Computed values

compound  system  method  remark  in-plane rigid-layer mode frequency [1/cm]  interlayer breathing mode frequency in the rigid-layer approximation [1/cm]
bilayer of GaSe-type GaInTe2 (Te-Ga-In-Te from the bottom) on GaSe-type GaInTe2 (Te-In-Ga-Te from the bottom) in AbbA CbbC stacking  bottom-up stacking notation, uppercase anions  rev-vdW-DF2  not checked against measurements  15.0  19.6
bilayer of α-In2Se3-type Al2Te3 (fourfold side up) on α-In2Se3-type Al2Te3 (fourfold side down) in AbBcA CaBbC stacking  bottom-up stacking notation, uppercase anions  optB86b-vdW  not checked against measurements  11.0  21.1
two GaSe-type Ga₂SSe layers, Se-Ga-Ga-S (from the bottom) on S-Ga-Ga-Se (from the bottom), AbbA CbbC stacked  bottom-up stacking notation, uppercase anions  rev-vdW-DF2  not checked against measurements  13.7  25.9